First-principles data

AlOs₃Si₂ (space group P-3m1), (10-13) surface
functional: r2SCAN
surface energy: 2.41 J/m²

KBa3SbTe2 (space group Cc), neutral Te vacancy, Te-rich
functional: r2SCAN+rVV10
formation energy: 4.60 eV

As₂SrZn (space group P2₁/m)
functional: r2SCAN+rVV10
formation energy: -0.85 eV per atom

CrGdSc₂₂Se₂₄Te₁₂ (space group Pm)
functional: r2SCAN+rVV10
density: 4.81 g/cm³
energy above competing phases: 49 meV/atom
cohesive energy: 4.98 eV/atom